First-principles data

## P21/c HfO2 with 3.12% of the cations replaced by Be, charge-balanced by O vacancies at 1.56% site concentration, clamped to the polar phase's (111) plane at -2% biaxial strain, in its own lowest orientation, one quasi-random Hf31BeO63 cell
r²SCAN+rVV10 results
remark: the monoclinic phase is strongly distorted
average QTAIM atomic charge of Be: 1.76 e
average QTAIM atomic charge of Hf: 2.73 e
average QTAIM atomic charge of O: -1.37 e